DFT results

AgCo₄ (space group I4/m, No. 87) (-3% biaxial strain parallel to (001)) was studied in PET-OMat-S (machine-learned potential), where its E(ε) − E(0) equals 12.41 meV/atom and its mean in-plane stress σ∥ (positive = tensile) equals -5.960 GPa.
ordered Hf₀.₂₅Zr₁.₇₅BN (space group Cm, No. 8) was studied in DFT-r2SCAN, where its crystallographic density Dx equals 7.426 g/cm³, its average nearest-neighbor distance ⟨dNN⟩ equals 2.116 angstrom, its a equals 6.737 angstrom, its unit-cell parameter b equals 6.409 angstrom, its unit cell dimension c equals 9.643 angstrom and its β (conventional cell) equals 100.1 degrees.
Nb₆ZnBi₂ (space group P-62m, No. 189) (constrained to the Zr₆ZnBi₂ lattice) was studied in DFT-r2SCAN, where its average nearest-neighbor distance ⟨dNN⟩ equals 2.759 angstrom and its average distance from the Nb site to its first coordination shell equals 3.179 angstrom.
Ga₃TiSn₂N₂ (space group P3m1, No. 156) was studied in DFT-HSE06, where its density of electronic states g(E) within roughly 0.2 eV on either side of the Fermi level equals 0.309 states/eV per atom.
ZnLi₂SiTe₄ (space group I-42m, No. 121) was studied in r²SCANh, where its computed bandgap equals 1.81 eV.
Within DFT-PBEsol, Mn3Fe2Ni (space group I4/mmm) is found to have an enthalpy of formation of 0.12 eV atom⁻¹.
Ir₄Rh₄Zn₄MgAl₃ (space group P-42m, No. 111) was studied in PET-OMAD-S (machine-learned potential), where its lowest zone-center optical phonon frequency (negative if imaginary) equals 87.57 1/cm.
Within DFT-PBEsol, Pt₅Al (space group Cmmm, No. 65) is found to have a lowest zone-center optical phonon frequency (negative if imaginary) of 90.73 1/cm.